First-principles data

VPt₂Si₃ (No. 26); PET-OMat-S (machine-learned potential); bulk modulus 169 GPa